non-crystalline HfO2 with 6.7 surface OH groups per square nanometer, Hf(NO3)4 adsorbed on a full inhibitor layer of acetic acid (bound by AcOH + OH* → C2H3O2* + H2O; 6.7 per nm²), less one molecule per cell,, 1.19 nm² supercell
functional: optB88-vdW//r2SCAN+rVV10
remark: not checked against measurements; includes a rearrangement of the surface; one patch of a glass that a learned potential made
energy change on adsorption of the intact molecule (negative if bound): -1.63 eV